Calculated properties

* amorphous multicomponent oxide with In, Ga and Zn cations in a mole ratio of 3:1:1, In atom (bonded to 6 O at 2.09 to 2.37 Å) (the higher in coupling of 2 such), quenched, defect-free, sample ID 6: HSE06 on r2SCAN geometries (remark: such values missed their lab check, which had only other elements; a learned potential made the glass) C_Q (e²qQ/h) of ¹¹⁵In 229 MHz